First-principles data

| crystal | space group | method | mean phonon frequency (Ba) [cm-1] | mean phonon frequency (Sr) [cm-1] | mean phonon frequency (Te) [cm-1] |
|---|---|---|---|---|---|
| Ba5SrTe6 | C2/m, no. 12 | r2SCAN+rVV10 | 82 | 96 | 83 |